Calculated properties

## (110) NiCoFe₂ surface (space group No. 123), t_film = 8.1 Å
PBE results
remark: doubtful: it includes the strain energy of another functional's geometry
surface formation energy: 1.81 J/m²